Calculated properties

compound; space group; case; method; remark; ΔE_sub [eV]
AgZn₂GaSe₄; Pm; point defect Cd_Ga, sublattice concentration 1/4; DFT-HSE06; -; 0.52
Ag₂HgGeSSe₃; Cm; point defect Ga_Ge, sublattice concentration 1/4; DFT-PBEsol; -; -0.43
AuCuTeSe3; P21/m; Bi substituting for Te, 1 in 8; DFT-PBEsol; -; 0.64
ScGaAl; P-6m2; W substituting for Sc, 1 in 12; SOGGA; doubtful; 2.94
V4InC2Sb; P-6m2; Hg substituting for In, 1 in 4; N12; doubtful: it includes the strain energy of another functional's geometry; 0.29
Mg9In2Sn; P4/mmm; Ag substituting for Mg (site 1 of 4), 1 in 36; BEEF-vdW; -; -0.03
SnGeSi₆; Amm2; point defect C_Ge, sublattice concentration 1/4; PET-MAD-S 1.6 (machine-learned potential); -; 1.98
Cr₆GaGe; Pm-3; point defect Sn_Ga, sublattice concentration 1/4; DFT-r2SCAN; -; 1.51
Ba2SrCa; P4mm; Mg substituting for Ba (next to 8 Ba, 4 Ca and 2 Sr), 1 in 16; DFT-r2SCAN; -; 0.39
RuIrCu₂Al₈; P422; point defect Zn_Cu (next to 8 Al and 2 Ru), sublattice concentration 1/8; SevenNet-0 (machine-learned potential); -; 0.36
HfIr₅Al₄; P4/mmm; point defect Ru_Ir (13-fold site), sublattice concentration 1/20; DFT-HSE06; doubtful: it includes the strain energy of another functional's geometry; 0.67
CdHg₂SeO₆; P-1; point defect N_O (site 1 of 6), sublattice concentration 1/24; mBEEF; doubtful: it includes the strain energy of another functional's geometry; 4.51
Sc4C2SbP; P-6m2; As substituting for Sb, 1 in 4; DFT (LDA); doubtful: it includes the strain energy of another functional's geometry; -0.12
CsV₂S₂O; P4/mmm; point defect Mn_V, sublattice concentration 1/8; r²SCAN+rVV10; doubtful: it includes the strain energy of another functional's geometry; 0.82
Chevrel phase CaMo₆S₈; -; point defect Te_S (next to 1 Ca and 3 Mo), sublattice concentration 1/16; DFT-HSE06; -; 1.07
Ta₅Al₃; Fmmm; point defect Sn_Ta (14-fold site), sublattice concentration 1/20; MS0; doubtful: it includes the strain energy of another functional's geometry; 0.91
ScGa₂AlN₄; Cmmm; point defect Ti_Ga, sublattice concentration 1/8; AM05; doubtful: it includes the strain energy of another functional's geometry; -2.72
NiAs-type BaO; P63/mmc; Lu substituting for Ba, 1 in 18; vdW-DF2; doubtful; 0.33
1T-palladium ditelluride; -; point defect Ag_Pd, sublattice concentration 1/9; optB86b-vdW; doubtful: it includes the strain energy of another functional's geometry; 1.07
Zr₂Al₂Si₂C₅; R-3m; point defect O_C (4-fold site), sublattice concentration 1/15; MS-PBEl; -; -2.40
MgTaRh2; P4/mmm; Nb substituting for Ta, 1 in 8; DFT-r2SCAN; -; -0.07
rock-salt gallium(III) nitride; -; point defect Ru_Ga, sublattice concentration 1/16; DFT-PBEsol; -; 2.16
LaY₂In₉; P4/mmm; point defect Sc_Y, sublattice concentration 1/4; r²SCAN+SOC; doubtful: it includes the strain energy of another functional's geometry; 0.60
InAl3P4; Pm; B substituting for Al (site 2 of 3), 1 in 12; DFT-r2SCAN; -; 1.83
La₄GeTe₃; Cmmm; point defect As_Ge, sublattice concentration 1/4; DFT-HSE06; doubtful: it includes the strain energy of another functional's geometry; -1.32
LaPtAl; Pnma; point defect Zn_Pt, sublattice concentration 1/8; r²SCAN+SOC; doubtful: it includes the strain energy of another functional's geometry; 2.27
InAl₅As₅Sb; Pm; point defect S_As (site 2 of 5), sublattice concentration 1/20; MACE-MPA-0 (machine-learned potential); -; -0.60
Sc₃InS₆; R3; point defect As_S (site 2 of 2), sublattice concentration 1/24; DFT-r2SCAN; -; 2.67
Cd2Hg2SeTe3; P-4m2; Ag substituting for Hg, 1 in 8; r²SCAN+D3(BJ)-ATM; doubtful: it includes the strain energy of another functional's geometry; 0.56
RbICl; P-1; point defect Ba_Rb, sublattice concentration 1/10; DFT-PBEsol; -; -1.77
Zr₄CoNi₃; Pmm2; point defect Y_Zr (next to 4 Co and 3 Ni), sublattice concentration 1/16; MACE-MPA-0 (machine-learned potential); -; 0.49
wurtzite-stannite copper zinc silicon sulfide; -; point defect Ca_Cu, sublattice concentration 1/8; DFT (LDA); doubtful: it includes the strain energy of another functional's geometry; -0.65